BiTlSe3 (R3m) by PET-OMAD-S+D3(BJ) (machine-learned potential) -> formation energy per atom -0.24 eV per atom
MoNb4N5 (P-6m2) by DFT-PBEsol -> formation energy per atom -1.16 eV per atom
ordered Ge0.5Si0.5O2 (No. 65), under 16 GPa by DFT-HSE06 -> computed min. direct gap 6.041 eV
TiLuSbO6 (No. 149) by DFT-r2SCAN (remark: without LO-TO splitting) -> ω_max(Γ) 692 cm-1
HfSe2 (No. 62) by DFT-PBEsol -> a-axis lattice constant 7.192 angstrom, lattice parameter b 3.862 angstrom, cell length c 8.613 angstrom, volumetric mass density 9.342 g/cc, ⟨dNN⟩ 2.741 angstrom; vs lab value: HfSe2 (P-3m1): density 7.46 g/cm³
Mn2HgCd3Te6 (No. 156) by SevenNet-0+D3(BJ) (machine-learned potential) (remark: not the ground state) -> bulk elastic modulus 38 GPa
Zn4Co2Mn (No. 166) by DFT-r2SCAN -> magnetic moment per atom 0.88 μB/atom
Sn7C (No. 215), sheared by +4.5% between the [001] and [110] axes by DFT (LDA) (remark: without LO-TO splitting) -> ω_max(Γ) 451 cm-1
ZnPbO2 (No. 62), under 8 GPa by DFT-PBEsol -> atomic volume 13.0 A^3/atom
AlPdZrLi (No. 216) by DFT-PBEsol -> lowest ω_opt(Γ) (< 0 if imaginary) 186.0 cm-1, Δn (ne − no) 0.000
AlInSrTe4 (No. 125) by DFT-r2SCAN -> hole conductivity effective mass (directional harmonic mean) 0.609 m0
Ga2B3P5 (No. 44) by DFT-PBEsol -> Hill shear modulus 93.49 GPa, Hill Young's modulus EH 223.6 GPa, Poisson's ratio (Voigt–Reuss–Hill average) 0.196, Vickers hardness (empirical model) 14.12 GPa, polycrystalline longitudinal elastic wave velocity vl 8.130 km s⁻¹, aggregate shear-wave velocity VS 5.000 km s⁻¹
GaMnSi (No. 139), (001) in-plane biaxial strain of -1% by PBEsol+DMFT -> largest persistent d-electron local moment in the paramagnet 0.283 μB, largest unscreened (instantaneous) d-shell local moment 1.810 μB, m*/m_band 1.293
MgZn4HgO6 (C2) by MACE-MPA-0 (machine-learned potential) -> atomic volume 11.0 A^3/atom
V4WZr (No. 216) by DFT-r2SCAN -> volumetric mass density 8.734 g/cc, ⟨dNN⟩ 2.666 angstrom, a-axis lattice constant 7.141 angstrom, ⟨dNN⟩ (Zr site, 16-fold coordination) 2.993 angstrom
CaCu2SiS3Se (No. 8) by DFT-HSE06 -> computed min. direct gap 2.978 eV
CuVTa2 (No. 131) by DFT-HSE06 (remark: doubtful) -> atomic volume 15.9 A^3/atom
ZnCu2GeTe3S (No. 8) by HISS -> computed E_gap 0.73 eV
ZnCuAgSiSe4 (No. 82) by HSE03+SOC -> atomic volume 23.0 A^3/atom
Hg3SSe2 (No. 156), uniaxial strain ε = -0.8% along [11-20] by PET-MAD-S 1.6 (machine-learned potential) -> E_strain 0.230 meV atom⁻¹, uniaxial stress σ (positive in tension) -0.314 GPa
CoCs2S2F (No. 164) by WC -> hole conductivity effective mass (directional harmonic mean) 2.495 m0
RhYTe (No. 216) by DFT-PBEsol (remark: without LO-TO splitting) -> ω_max(Γ) 188 cm-1
AuC2N3 (Cmcm), -2.4% biaxial strain in the (001) plane by rVV10 -> E_strain 2.223 meV atom⁻¹, half-trace of the in-plane stress tensor (compression negative) -1.135 GPa
Cu2SrTe2 (No. 139), uniaxial strain ε = +1.2% along [100] by rev-vdW-DF2 -> atomic volume 25.0 A^3/atom